DFT results

the reaction Mo((CH3)3CN)2(N(CH3)2)2* + H* → Mo((CH3)3CN)2(N(CH3)2)* + HN(CH3)2* on Mo/Si-terminated tetragonal MoSi2(110) was studied in rev-vdW-DF2 (remark: this method missed its lab check), where its activation barrier from the separately adsorbed reactants equals 1.09 eV. The band of the O-H stretch of hydrogen-bonded OH bonded to In and Zn (one mode per cell) at the reacting site after the step O-H* + O-AlMe2* → (O)2AlMe* + CH4 (earlier: AlMe3 monomer binds at O-H and loses Me as CH4) on a-InGaZnO<sub>4</sub> terminated by OH at an areal density of 6.9 nm⁻² (1.2 nm² surface cell) was studied in r2SCAN+rVV10 (remark: such values missed their lab check in r2SCAN+rVV10; one small patch, and a learned potential made the glass; noisy force constants; the product may have lower forms), where its harmonic wavenumber equals 3660 cm-1 and its harmonic wavenumber with D in place of H equals 2665 cm-1. a zero-bias junction of FE Hf<sub>0.5</sub>Zr<sub>0.5</sub>O<sub>2</sub>(001) (Pca2_1) with Ti-terminated TiN(111) on both sides (ordered-alloy film 8 cation planes thick, rock-salt TiN strained to match it, abrupt single-domain model, polarization from the cubic fluorite reference, top interface with Ru taking the metal sites of the electrode's first plane, P pointing toward the top interface) was studied in r2SCAN+rVV10 (remark: not checked against measurements; the reference film became distorted at an interface), where its shift of the top interface's electron barrier from the unmodified interface's equals 2.29 eV. An H atom (neighbours Ga at 1.54 Å (which has 3 O); nearest O at 2.56 and 2.58 Å) at interstitial H (charge -1; as H on metal; nearest metals Ga at 1.5 Å, Ga at 2.5 Å, Ga at 3.0 Å, Ga at 3.1 Å and Ga at 3.3 Å) in amorphous In-Ga-O with In:Ga = 1:2 was studied in HSE06 on r2SCAN geometries (remark: such values missed their lab check, which had only other elements; a learned potential made the glass; usually not the lowest form at this charge), where its quadrupole coupling C_Q of ²H equals 0.083 MHz and its field-gradient asymmetry η equals 0.04.